Simulation summary

Ti3Pd3Au2 in P4/mmm
functional: r2SCAN meta-GGA
modulus of rigidity: 45.2 GPa
Young's modulus (Y): 125 GPa
Poisson ratio: 0.38
crystallographic density Dx: 11.1 g/cm3
incompressibility K: 172 GPa
AU: 4.8

Ca₂MnPt₄Ge₃ in P-4m2, no. 115
functional: r2SCAN meta-GGA
V/N: 19 Å³/atom

ScFe4B in P6/mmm
functional: r2SCAN meta-GGA
site-projected magnetic moment of B: -0.18 Bohr magnetons

YAg3Zn in P21/m
functional: r2SCAN meta-GGA
absorption cross section per unit volume of a small sphere in water from 400 to 700 nm: 22 μm²/μm³
absorption cross section per unit volume of a small sphere in water from 700 to 1350 nm: 3.0 μm²/μm³

CsLiTiO3 in Cmcm
functional: HSE06 hybrid DFT
theoretical energy gap: 5.1 eV

Rb2DyTmSe4 in P2/m
functional: r2SCAN+rVV10 shifted to the HSE06 gap
RI (long-wavelength limit): 2.27
clamped-ion dielectric permittivity ε(∞): 5.15
n at 589 nm: 2.41
long-wavelength birefringence: 0.102
double refraction for 589 nm light: 0.141
direct absorption onset at α = 1 μm⁻¹: 3.52 eV

Sc3Pt2Zn in P-3m1
functional: r2SCAN meta-GGA
λ at the reflectance dip: 440 nm
reflectance at the dip minimum: 24 %

Hf2Ni5Ir in Pbam
functional: r2SCAN meta-GGA
ρλ along the worst axis: 24.8 ×10⁻¹⁶ Ω m²
degree of transport spin polarisation: 0.0 %

RuOF2 in Immm
functional: r2SCAN+rVV10
abs(CQ) for O: 1.81 MHz
highest O NQR frequency: 0.544 MHz
fluorine electric field gradient (Vzz): -13.5 ×10²¹ V/m²
F quadrupolar asymmetry parameter ηQ: 0.78

Tl₂Ag₂USe₄ in C2/m, no. 12
functional: r2SCAN+rVV10
crystallographic density Dx: 8.39 g/cm3

CaC₂ in R-3m, no. 166
functional: r2SCAN meta-GGA
theoretical minimum direct band gap: 4.33 eV

NaCaYH6 in P-6
functional: r2SCAN meta-GGA
E above hull: 0.0 meV atom⁻¹
cohesive energy per atom: 2.99 eV atom⁻¹
crystallographic density Dx: 2.58 g/cm3

CeTiGe in P4/nmm, no. 129
functional: r2SCAN meta-GGA
⟨q_Bader⟩(Ce): 1.12 e
⟨q_Bader⟩(Ti): 0.89 e
⟨q_Bader⟩(Ge): -2.01 e

TiNbVIr in F-43m
functional: r2SCAN meta-GGA
absorption cross section per unit volume of a small sphere in water from 400 to 700 nm: 10 μm²/μm³
absorption cross section per unit volume of a small sphere in water from 700 to 1350 nm: 3.1 μm²/μm³

FePdPtCu in I-4m2
functional: r2SCAN meta-GGA
elastic stiffness C11: 273 GPa
elastic stiffness C12: 149 GPa
elastic stiffness C13: 179 GPa
elastic stiffness C33: 242 GPa
elastic stiffness C44: 112 GPa
elastic stiffness C66: 104 GPa

KBeInCl₄ in P2₁/m, no. 11
functional: r2SCAN+rVV10
V/N: 25 Å³/atom